First-principles data

r2SCAN+rVV10 predicts that NbSeS (P-3m1) has a Drude plasma energy ħΩ_p of 1.63 eV, a vF,rms of 2.36 ×10⁵ m/s, a ρλ of 52.0 ×10⁻¹⁶ Ω m², a minimum plasma frequency of 1.19 eV, a maximum plasma frequency of 1.81 eV and a ρλ product along the best axis of 42.5 ×10⁻¹⁶ Ω m².
DFT (r2SCAN) predicts that Zn3Au6Ag2 (No. 12) has a Drude plasma energy ħΩ_p of 7.27 eV, a vF,rms of 11.5 ×10⁵ m/s, a ρλ of 11.2 ×10⁻¹⁶ Ω m², a minimum plasma frequency of 6.68 eV, a maximum plasma frequency of 7.95 eV and a ρλ product along the best axis of 9.46 ×10⁻¹⁶ Ω m².
DFT (r2SCAN) predicts that Ta3H2 (No. 12) has a Drude plasma energy ħΩ_p of 5.06 eV, a vF,rms of 5.57 ×10⁵ m/s, a ρλ of 12.2 ×10⁻¹⁶ Ω m², a minimum plasma frequency of 4.74 eV, a maximum plasma frequency of 5.42 eV and a ρλ product along the best axis of 10.8 ×10⁻¹⁶ Ω m².
DFT (r2SCAN) predicts that Ag2Pd6BP (No. 148) has a Drude plasma energy ħΩ_p of 3.21 eV, a vF,rms of 5.06 ×10⁵ m/s, a ρλ of 25.4 ×10⁻¹⁶ Ω m², a minimum plasma frequency of 3.16 eV, a maximum plasma frequency of 3.23 eV and a ρλ product along the best axis of 24.9 ×10⁻¹⁶ Ω m².